Computed values

Q: What does r2SCAN on HSE06 geometries give for lutetium incorporated on the hafnium sublattice in baddeleyite-type HfO$_{2}$ (charge +1, spin 1, about C1 symmetry, nucleus: O with 2 Hf at 2.10 to 2.27 Å and 1 Lu at 2.25 Å, 2.82 Å from the atom with the most spin) (remark: a lower, rearranged state exists; in a test radical the isotropic part was over 25% off the all-electron value)?
A: The isotropic hyperfine parameter a for ¹⁷O is -41.0 MHz and the anisotropic ¹⁷O hyperfine coupling constant b (A∥ = a + 2b) is -45.8 MHz.